Calculated properties

clean W(110), surface W atom (bonded to 10 W, and to O and Mo of the adsorbate; level with the adsorbate-free surface's top heavy atom; one of 3 alike) beside the adsorbed product of the step MoO2Cl* → MoO2* + Cl* (earlier: MoO2Cl2 dissociates at its bond to Cl), at a coverage of 0.88/nm² by RPBE ΔSCF on r2SCAN+rVV10 geometries (remark: its lab check passed, but had no case like this; the product may have lower forms) -> EB(W 4f7/2) (EF = 0, calibrated to one experimental line) 31.26 eV, ΔEB(W 4f7/2) relative to the substrate line -0.13 eV